crystal, system, functional, remark, total-energy change from separated reactants to separated products [eV]
"SiO2 on strained Si0.75Ge0.25(110), lattice-matched in-plane to Si", "Si dangling bond (backed by three Si, a centre of the Pb family) near the interface, 0.9 Å into the Si0.75Ge0.25 from interface 1, total charge 0, reaction: Si• + H2 → Si-H + H", LC-ωPBE, one path at one site in one model; the same calculation in HSE06 missed its lab check, 0.96